Calculated properties

r2SCAN molecular dynamics gives one impact of a neutral 50 eV Ar atom on α-quartz SiO2(0001) with 9.7 geminal silanols per nm², after 6.3 exchanges per nm² of OH for Cl (incident along the normal, aimed at a point 0.1 Å from the highest Si atom, on a line that passes 1.97 Å from Cl 2.7 Å above the top and 1.32 Å from H 1.7 Å above the top, slab at 0 K, depths below the host's highest atom, negative above it) (remark: one trajectory, not a mean) a distance of the incident particle from the nearest target atom 0.8 fs into the simulation of 3.69 Å, a distance of the incident particle from the nearest target atom 5 fs into the simulation of 3.16 Å, a distance of the incident particle from the nearest target atom 9.2 fs into the simulation of 2.68 Å, a distance of the incident particle from the nearest target atom 13.4 fs into the simulation of 2.31 Å, a distance of the incident particle from the nearest target atom 17.7 fs into the simulation of 2.06 Å and a distance of the incident particle from the nearest target atom 22.1 fs into the simulation of 1.87 Å.
RPBE predicts that Ga diffusion along the coincidence interface of Rh(111) with O-terminated α-quartz SiO2(0001) (matched at 13:4 surface cells, rotated by 13.9°, SiO2 strained by -1.5% and -1.5%) (remark: the same calculation in r2SCAN missed its lab check; an idealized interface) has a Q along [-101] (formation + migration) of 1.88 eV, a Q along [1-21] (formation + migration) of 1.88 eV, an activation energy in the easiest direction minus the bulk value of -1.26 eV and a Qgb,min − Q_bulk + E_seg of -2.26 eV.
ωB97M-V//r2SCAN+rVV10 gives ZrCp(NMe2)3 adsorbed on amorphous HfO2 with 6.7 F per nm² (coverage 0.84 per nm², intact) (remark: not checked against measurements; one small patch, and a learned potential made the glass; the surface is metastable, as it has a lower form) an adsorption energy, defined as E(adsorbate/surface) − E(surface) − E(free adsorbate) of -2.70 eV.
rev-vdW-DF2 predicts that solid FePb2(hfac)6 (ordered model of a disordered molecular crystal, space group P-1, Z = 1 (primitive cell)) has a mean Pb-O bond length of 2.481 Å, a mean Fe-O bond length of 2.055 Å, a shortest non-bonded F...C distance between molecules of 3.05 Å, a shortest non-bonded F...H distance between molecules of 2.49 Å, a closest approach of fluorine atoms in different molecules of 2.83 Å and a shortest non-bonded Pb...O distance between molecules of 2.72 Å.
r2SCAN+rVV10 predicts that the reaction Cl* + H* → HCl(g) (recombinative desorption) at two top atoms that face each other across a trough (Ga-Cl and P-H) on GaP(110) slab, otherwise clean (computational cell spanning 1.25 nm^2) (remark: the saddle may be that of another motion) has a zero-point energy correction to the activation energy of -0.04 eV.
r²SCAN predicts that a Ga atom (neighbours O at 1.83, 1.84, 1.85 and 1.89 Å; nearest metal Ga at 3.03 Å; 5.36 Å from the defect) at an O vacancy holding one H (charge 0; as H on metal; the missing O was bonded to 1 In and 3 Ga; nearest metals Ga at 1.4 Å, Ga at 2.2 Å, In at 2.3 Å, Ga at 2.7 Å and Ga at 3.3 Å) in amorphous InGaO_x (In/Ga = 1/2) (remark: not checked against measurements; a learned potential made the glass; it may ionize in a larger cell; this method's Ga and In couplings were 30 to 70% too small in two measured radicals; the isotropic part lacks core polarization; this form is never the stable one in HSE06) has an isotropic ⁶⁹Ga hyperfine interaction A_iso of 118 MHz, a smallest-magnitude principal component of the ⁶⁹Ga HFC tensor of 115 MHz, a ⁶⁹Ga hyperfine tensor eigenvalue of second-largest magnitude of 115 MHz and a gallium-69 principal hyperfine parameter A of largest magnitude of 124 MHz.
HISS gives an O vacancy near an interface of the Al-doped HfO2/SiO2 bilayer on Si(001) (0.8 Å into the amorphous SiO2 from interface 2, the first interface of SiO2 with HfO2, total charge 0, reaction: Si-Si + a free H atom → Si• + H-Si, or a bridge of H) (remark: one path at one site in one model; may include a change elsewhere in the stack; not checked against measurements) a forward activation energy of 0.05 eV, a back-reaction barrier, Eb,rev of 0.96 eV and a reaction energy ΔEr (EFS − EIS) of -0.91 eV.
harmonic transition-state theory on rev-vdW-DF2 gives the reaction Ru(CH3)Cp(CO)2* → Ru(CH3)Cp(CO)* + CO* on Ru(0001) precovered with 10.1 O per nm² (1.59 nm² cell) (remark: this method missed its lab check on clean surfaces' barriers; may be too fast, as any rise to the separated fragments isn't counted) a base-10 logarithm of the forward reaction rate constant in s⁻¹ at 200 °C of 11.5, a base-10 logarithm of the forward reaction rate constant in s⁻¹ at 300 °C of 11.8, a base-10 logarithm of the forward reaction rate constant in s⁻¹ at 400 °C of 12.0 and a log10 of the reactive sticking probability at 300 °C, assuming no blocking by the layer of 0.0.
rev-vdW-DF2 predicts that HCOO adsorbed on Ir(111) precovered with 3.1 acac per nm² (1.61 nm² cell, acac: acetylacetonate) (remark: the layer has a lower arrangement that the search missed; the search may have missed a lower arrangement of the layer) has a shortest O-Ir distance (adsorbate O, surface Ir) of 2.13 Å, an O-C bond length of the adsorbed species of 1.26 Å and a C-H bond length of the adsorbed species of 1.11 Å.
r2SCAN + T-matrix and Boltzmann transport gives an interstitial Fe atom in MgO (magnesium oxide) (defect conc. 1E20/cm3, q = +3, 5 unpaired e⁻, excl. free-carrier scattering) (remark: this method missed its lab check on dopants that give free carriers; the defect's scattering is probably a little low; leaves out scattering by the defect's spin or reorientation) a mean phonon-defect scattering rate at 2 THz (force-constant perturbation only) of 370 ns⁻¹, a mean phonon-defect scattering rate at 3 THz (force-constant perturbation only) of 660 ns⁻¹, a mean phonon-defect scattering rate at 4 THz (force-constant perturbation only) of 590 ns⁻¹, a mean phonon-defect scattering rate at 6 THz (force-constant perturbation only) of 330 ns⁻¹, a mean phonon-defect scattering rate at 8 THz (force-constant perturbation only) of 250 ns⁻¹ and a mean phonon-defect scattering rate at 12 THz (force-constant perturbation only) of 340 ns⁻¹.
HSE06 gives a pair made of a S dopant on a N site and a Sc dopant on an Al site in AlN (aluminum nitride) (charge 0, spin 1/2, about Cs symmetry, nucleus: Sc with 4 N at 2.05 to 2.46 Å and 1 S at 2.39 Å, part of the defect and with the most spin) an atomic spin population (Voronoi partitioning) of 0.535 electrons, a local s-channel spin population (PAW-sphere projection) of 0.006 electrons, a net p-electron spin within the atom's projector augmented-wave sphere of 0.009 electrons and an atomic d spin population ρd (PAW sphere) of 0.486 electrons.
r²SCAN predicts that (10-10) cleavage through a layer of substitutional B on N sites in TaN (tantalum nitride) (P-6m2) (WC prototype, B coverage 2.95 nm⁻², i.e. 1 B per 4 primitive in-plane cells, charge-neutral supercell, cut through an interplanar gap of 1.70 Å, one face N-terminated and the other Ta-terminated) (remark: r2SCAN probably overstates the clean faces' magnetism; the guest affects this cut only indirectly) has a decohesion energy without relaxation at a separation of 0.25 Å beyond the equilibrium interplanar spacing of 0.604 J/m², a decohesion energy without relaxation at a separation of 0.45 Å beyond the equilibrium interplanar spacing of 1.557 J/m², a decohesion energy without relaxation at a separation of 0.52 Å beyond the equilibrium interplanar spacing of 1.920 J/m², a decohesion energy without relaxation at a separation of 0.65 Å beyond the equilibrium interplanar spacing of 2.590 J/m², a decohesion energy without relaxation at a separation of 0.9 Å beyond the equilibrium interplanar spacing of 3.771 J/m² and a decohesion energy without relaxation at a separation of 1.4 Å beyond the equilibrium interplanar spacing of 5.292 J/m².
HSE06 predicts that an O vacancy in the interfacial region of orthorhombic HfO2(100) on amorphous SiO2 (distance into orthorhombic HfO2 from interface 2: 5.7 Å, site with 3 Hf bonds) (remark: one site in one model; this method missed its lab check) has a (+1/0) charge transition level above the VBM of orthorhombic HfO2 of 4.08 eV, a (+1/0) thermodynamic charge transition level referenced to the conduction-band minimum of orthorhombic HfO2, positive downward of 1.95 eV, a (+1/0) charge transition level above the a-SiO2 VBM of 4.48 eV, an EC − Et (+1/0, a-SiO2) of 2.99 eV, a (0/-2) charge transition level above the VBM of orthorhombic HfO2 of 5.32 eV and a (0/-2) thermodynamic charge transition level referenced to the conduction-band minimum of orthorhombic HfO2, positive downward of 0.71 eV.
ωB97X-D3(BJ) predicts that the pre-reactive complex for the protonolysis reaction Nb(NH2)Cl4 + NH3 → Nb(NH2)2Cl3 + HCl in the gas phase (singlet state) has an entropy minus the summed entropies of the isolated reactants, all at 1 bar and 298 K of -134.2 J/(mol K) and a sum of Hirshfeld charges on the atoms of the first reactant of -0.21 e.
r²SCAN gives ZrO2 (Pca21) (polar orthorhombic structure, axes b < c < a, in shear on (001) along [010], other stresses relaxed) a length of the most stretched Zr–O bond at 0% shear strain of 2.263 Å, a length of the most stretched Zr–O bond at 1.4% shear strain of 2.276 Å, a length of the most stretched Zr–O bond at 3.5% shear strain of 2.299 Å, a length of the most stretched Zr–O bond at 5.2% shear strain of 2.322 Å, a length of the most stretched Zr–O bond at 6.1% shear strain of 2.335 Å and a length of the most stretched Zr–O bond at 7% shear strain of 2.348 Å.
HSE06 gives a Hf dopant on an Al site in theta-alumina (C2/m) (Al site with 6 O ligands, mean bond length 1.93 Å, net spin moment 1 μB when the charge is 0 and 0 μB when it is -1) (remark: such barriers missed their lab check, and real ones can be far lower) a classical activation energy for electron capture at charge 0, from the CC diagram of 0.13 eV and a ΔEb for e⁻ capture (Marcus), initial charge state 0 of 0.12 eV.
r2SCAN+rVV10 predicts that the etch step (*Si)2(*SiF)SiF + HF(g) → (*Si)2SiF2 + *SiHF (HF breaking the Si-Si dimer bond) on Si(100)(2×1)-F, one F atop each dimer atom (in-plane supercell area: 1.18 nm2) (remark: this method missed its lab check on barriers) has a reaction barrier with respect to the adsorbed reactant of 1.55 eV.
DD-PBE0 on HSE06 geometries predicts that Zr on La's site next to interstitial H in hexagonal La2O3 (P-3m1) (charge +1, spin 1/2, about C1 symmetry) (remark: this charge is never the stable one) has a summed spin population Σρ(H) of 0.34 electrons, a summed spin population Σρ(La) of 0.10 electrons, a summed spin population Σρ(O) of 0.27 electrons and a summed spin population Σρ(Zr) of 0.28 electrons.
DD-RSH-CAM predicts that Sn on Zn's site in MgZnO2 (Pmc21) (an ordered alloy) (remark: a charge may not be stable; the host's gap may be too wide) has a (2+/+) defect level above the top of the valence band of 4.31 eV, a (2+/+) defect level below the bottom of the conduction band of 1.43 eV, a (+/0) defect level above the top of the valence band of 4.43 eV and a donor ionization energy (+/0) of 1.30 eV.
HSE06 gives a pair made of a Li dopant on a Zn site and a Sn dopant on a Ga site in InGaZnO4 (IGZO) (P2/m) (Ga and Zn ordered in rows, charge +1, spin 1/2, about C1 symmetry, nucleus: In with 6 O at 2.15 to 2.24 Å, 4.61 Å from the atom with the most spin) a quadrupolar coupling constant CQ of ¹¹⁵In of 200 MHz, a η_EFG of 0.48, an atomic spin population (Voronoi partitioning) of 0.000 electrons, a local s-channel spin population (PAW-sphere projection) of -0.001 electrons and an atomic d spin population ρd (PAW sphere) of 0.001 electrons.
r2SCAN ΔSCF on r2SCAN+rVV10 geometries predicts that a Cl atom (bonded to W, and to Al of the surface; Cl-W 2.72 Å, Cl-surface Al 2.27 Å) of intact adsorbed WOCl4 on pristine NiAl (110) facet (coverage 1.08 × 10¹⁴ cm⁻²) (remark: not checked against measurements; partly dissociated, with a bond stretched by over 18%) has a Cl 2p3/2 BE shift (after adding the work function of the surface without adsorbates, reference: Cl attached to W in WOCl4 vapor) of -2.83 eV, a Cl 2p3/2 BE shift, initial-state part (adsorbate-free surface WF added, reference: Cl bonded to W in gas-phase WOCl4) of -0.64 eV and a Cl 2p3/2 BE shift due to final-state effects, referenced to Cl bound to W in WOCl4 vapor (WF of the adsorbate-free surface added to the BE) of -2.19 eV.
r²SCAN gives a periodically ordered alloy containing 1 Ga_Ge per 16 Ge lattice sites in Ge (germanium) (Fd-3m) (Ge15Ga (F-43m), uncharged cell) (remark: good to about 1 Å³) a volume difference from the pure host crystal per gallium atom of 0.2 Å^3.
transition-state theory on PBEsol predicts that an isolated In adatom at the B-type step (triangular microfacet) on Hf(0001) (remark: the same calculation in r2SCAN+rVV10 missed its lab check on barriers) has a terrace site-to-site jump frequency per path at 25 °C of 9.4e+08 s⁻¹, a terrace site-to-site jump frequency per path at 100 °C of 4.6e+09 s⁻¹, a terrace site-to-site jump frequency per path at 250 °C of 2.8e+10 s⁻¹ and a terrace site-to-site jump frequency per path at 400 °C of 7.5e+10 s⁻¹.
transition-state theory on CCSD(T)//PBE0-D3(BJ) with Lindemann falloff predicts that the gas-phase reaction CH2CHNCCH2 → CH2CNH + C2H2 (remark: the same calculation in ωB97M-V missed its lab check on main-group rates) has a log10 of the first-order rate constant in s⁻¹ at 300 °C under 100 Pa of N2 of -18.0.
rev-vdW-DF2 predicts that solid Gd(C2H12B2N)3(thf) (C2H12B2N has SMILES [BH3-][N+]([BH3-])(C)C) (molecular crystal, space group Pca21, 8 formula units per primitive cell, an ordered model of a disordered crystal) has a mean Gd-O bond length of 2.460 Å, a mean Gd-B bond length of 2.803 Å, a closest approach of hydrogen atoms in different molecules of 1.91 Å, a shortest non-bonded C...H distance between molecules of 2.72 Å and a shortest non-bonded B...H distance between molecules of 2.89 Å.
optB88-vdW//rev-vdW-DF2 gives ScCl3 adsorbed on Al/Sc-terminated Al3Sc(111) precovered with 5.2 C2H5 per nm² (1.16 nm² cell) (remark: the same calculation in rev-vdW-DF2 missed its lab check on clean surfaces) an energy of adsorption (negative = exothermic) of -1.38 eV.
r2SCAN+rVV10 predicts that a BaTiO3-based perovskite alloy with 4 Sr on the Ba sublattice and 4 Zr on the Ti sublattice per 8 formula units (single stress-free SQS cell, P1, axes apc ≤ bpc ≤ cpc) (remark: this method missed its lab check; the cell is polar, so this may be a frozen ferroelectric's response) has an a-axis soft-mode frequency of 66 cm-1, a soft-mode frequency ωs in the b direction of 114 cm-1, a soft-mode wavenumber along c of 66 cm-1, a relative weight of the soft mode in the phonon part of the permittivity (E ∥ a) of 0.10, a soft-mode fraction of the ionic dielectric tensor component ε_ion,bb of 0.25 and a Δε_soft/ε_ion along c of 0.13.
PBEsol on rescaled r2SCAN geometries predicts that an isolated [100] nanowire with a diameter of 1.49 nm, made of Al3Hf (I4/mmm) (D0₂₂ phase, 40 atoms per 1D unit cell, Al30Hf10) (remark: this method missed its lab check on elements' work functions; partly reconstructed from the ideal cut) has a work function Φ of 3.91 eV.